Task: estimate the PBE result for tetragonal gallium telluride Ga4Te in P-42_1c.
Answer: theoretical band-gap energy 0.00 eV